First-principles data

r2SCAN+rVV10 run on PdAu3 (P6_3/mmc) (remark: doubtful) finished: density of states N(E) averaged over approximately E_F ± 0.4 eV = 0.327 states/eV per atom
PBEsol+DMFT run on Fe3Se4 (triiron tetraselenide) (R-3), phosphorus on the selenium site (PSe) (4-fold site), 1/16 substitution finished: largest screened d-shell local moment in the paramagnetic phase = 0.935 Bohr magnetons, largest instantaneous d-electron local moment = 1.959 Bohr magnetons
vdW-DF run on W3S4Te2 (Cm), As substituting for Te (site 1 of 2), 1 in 6 finished: calculated largest eigenvalue gap in the neighborhood of the Fermi level = 0.821 eV, calculated E_gap (HOMO-LUMO) = 0.000 eV
DFT (r2SCAN) run on NbV5 (P-3m1), (10-10) surface, 14.8 Å thick film finished: work function = 3.87 eV
hybrid DFT (HSE06) run on MnCo3B2 (Fmm2), (110) surface, 7.2 Å thick film finished: work function = 4.20 eV
DFT (PBEsol) run on VMoSi (P-62m), (10-10) surface, 17.2 Å thick film finished: work function = 4.66 eV
DFT (PBEsol) run on Pd3Ni4 (R3m), (11-20) surface, 5.2 Å thick film finished: E_surf = 2.14 J/m²
DFT (r2SCAN) run on InGaS2 (I4/mcm) finished: volume = 23.5 Å³ per atom
r2SCAN+rVV10 run on ZrV4Ru5 (P4/mmm), neutral Zr-on-Ru antisite (14-fold site), 40-atom cell finished: density of states N(E) averaged over approximately E_F ± 0.4 eV = 0.967 states/eV per atom
DFT (r2SCAN) run on Ba3Hf2VO9 (P-3m1), neutral O vacancy (next to 2 Hf), 30-atom cell finished: spin polarisation in the vicinity of the Fermi level = 98.31 %, total magnetic moment per cell = 4 Bohr magnetons, largest single-site spin moment (m_max) = 1.378 Bohr magnetons
DFT (r2SCAN) run on SrCaN4 (C2), europium on the strontium site (EuSr), 1/4 substitution (remark: doubtful: the cells may be in different spin or electronic states, so their differences needn't come from the stated change) finished: ΔE_sub = -1.04 eV
DFT (PBEsol) run on ZnSnPBi (Cc) finished: average distance between Bi and its 4 nearest neighbours = 2.810 Å
rev-vdW-DF2 run on AgCuO2 (P2_1/c), (010) surface, 4.9 Å thick film finished: work function = 5.33 eV
optB88-vdW run on GeSi7 (P-4m2), antimony on the germanium site (SbGe), 1/4 substitution (remark: doubtful: it includes the strain energy of another functional's geometry) finished: ΔE_sub = 1.13 eV
DFT (PBEsol) run on LaAsS (Pnma), neutral As-on-S antisite, 48-atom cell finished: total magnetic moment per cell = 1 Bohr magnetons, largest single-site spin moment (m_max) = 0.338 Bohr magnetons
DFT (PBEsol) run on Co (P6/mmm), (0001) surface, 6.4 Å film finished: total magnetic moment per atom = 1.69 μB/atom
TM run on Hg5S3Se2 (C2), (100) surface, 18.9 Å thick film finished: conduction band minimum below the vacuum level = 5.23 eV
DFT (r2SCAN) run on Zr2Ti2Nb2Ni9 (P1) finished: average distance between Zr and its 12 nearest neighbours = 2.735 Å
DFT (r2SCAN) run on Hf3Ge2 (P4/mbm), molybdenum on the germanium site (MoGe), 1/12 substitution finished: lattice constant a = 7.148 Å, unit-cell edge length c = 3.703 Å, ⟨d_NN⟩ (dopant site, 9-fold coordination) = 2.786 Å, per-atom volume change ΔV/V_0 = 0.960 %
SOGGA run on IrCo2Pt (R-3m), (11-20) surface, 5.3 Å thick film (remark: doubtful: it includes the strain energy of another functional's geometry) finished: E_surf = 2.86 J/m²
DFT (r2SCAN) run on WCo (P6_3/mmc), (10-10) surface, 12.4 Å thick film finished: work function = 4.82 eV
BEEF-vdW run on Mn2NiGe (P4/mmm), neutral hydrogen in an interstitial position (H_i), 32-atom host supercell finished: density of states N(E) averaged over approximately E_F ± 0.4 eV = 0.869 states/eV per atom, spin polarisation in the vicinity of the Fermi level = -32.20 %, total magnetic moment per cell = 47.01 Bohr magnetons, largest single-site spin moment (m_max) = 2.907 Bohr magnetons
DFT (LDA) run on ZrTi2PdSi4 (Pm), germanium on the silicon site (GeSi) (next to 2 Pd, 2 Si and 4 Ti), 25% Ge substitution finished: density of states N(E) averaged over approximately E_F ± 0.4 eV = 0.524 states/eV per atom
vdW-DF3-opt2 run on NbRuRhAl (P4mm) finished: density of states N(E) averaged over approximately E_F ± 0.2 eV = 0.656 states/eV per atom, average electron speed at the Fermi level = 4.039 10⁵ m/s
PET-OMAD-S (machine-learned potential) run on BaWO4 (barium tungsten oxide) (C2/c), palladium on the tungsten site (PdW), 1/4 substitution finished: ΔE_sub = 11.53 eV
DFT (LDA) run on HfTa4VC4 (P2/m), neutral C vacancy (next to 2 Hf, 3 Ta and 1 V), 30-atom cell finished: density of states N(E) averaged over approximately E_F ± 0.4 eV = 0.409 states/eV per atom
HSE06+D3(BJ) run on SbN2Te2 (P-1) finished: density of states N(E) averaged over approximately E_F ± 0.4 eV = 0.316 states/eV per atom
hybrid DFT (HSE06) run on MnIr2Al4 (R-3m), (0001) surface, 20.1 Å thick film (remark: doubtful: it includes the strain energy of another functional's geometry) finished: E_surf = 1.83 J/m²
DFT (LDA) run on Sr4Sn2Bi5 (P-1), neutral tin vacancy (VSn), 33-atom cell, μ_i = μ_i(pure element) (remark: doubtful: it includes the strain energy of another functional's geometry) finished: defect formation enthalpy ΔH_f = 0.93 eV
MVS run on ZrAg3S4 (P-43m), neutral silver vacancy (VAg), 32-atom host supercell finished: density of states N(E) averaged over approximately E_F ± 0.4 eV = 0.692 states/eV per atom
PBEsol+DMFT run on Fe4CoGa (P4/mmm), tin on the gallium site (SnGa), 1/4 substitution finished: largest screened d-shell local moment in the paramagnetic phase = 2.364 Bohr magnetons, largest instantaneous d-electron local moment = 2.653 Bohr magnetons
hybrid DFT (HSE06) run on VSnO2 (R-3m), (11-20) surface, 7.6 Å film finished: density of states N(E) averaged over approximately E_F ± 0.2 eV = 0.115 states/eV per atom, largest single-site spin moment (m_max) = 2.109 Bohr magnetons